DFT results

Within r²SCAN, LuYO2Br2 (Pmma) is found to have a high-frequency dielectric constant ε$_∞$ (r2SCAN) of 3.81.
F$_6$KSb (R-3, #148) was studied in r²SCAN, where its high-frequency dielectric constant ε$_∞$ (r2SCAN) equals 2.01.
TlPb2O2Br (P4/nmm) was studied in r²SCAN, where its high-frequency dielectric constant ε$_∞$ (r2SCAN) equals 6.76.
Within r²SCAN, kesterite Ag$_2$S$_4$SnZn is found to have a high-frequency dielectric constant ε$_∞$ (r2SCAN) of 6.79.
Within r²SCAN, tetragonal S$_2$Si is found to have a high-frequency dielectric constant ε$_∞$ (r2SCAN) of 4.85.
CaIO$_2$Sb (P2$_1$/m, #11) was studied in r²SCAN, where its high-frequency dielectric constant ε$_∞$ (r2SCAN) equals 4.43.
Within r²SCAN, KO$_4$TiY (Pnma, #62) is found to have a high-frequency dielectric constant ε$_∞$ (r2SCAN) of 3.37.
CdK$_4$MgO$_4$ (I222, #23) was studied in r²SCAN, where its high-frequency dielectric constant ε$_∞$ (r2SCAN) equals 3.03.
Ba2AlNbO6 (Fm-3m) was studied in r²SCAN, where its high-frequency dielectric constant ε$_∞$ (r2SCAN) equals 4.53.
Bi$_2$S$_5$Sr$_2$ (P-3m1, #164) was studied in r²SCAN, where its high-frequency dielectric constant ε$_∞$ (r2SCAN) equals 7.49.
Within r²SCAN, AlLuO$_3$ (P6$_3$/mmc, #194) is found to have a high-frequency dielectric constant ε$_∞$ (r2SCAN) of 3.59.
TlGaF4 (Pnma) was studied in r²SCAN, where its high-frequency dielectric constant ε$_∞$ (r2SCAN) equals 2.94.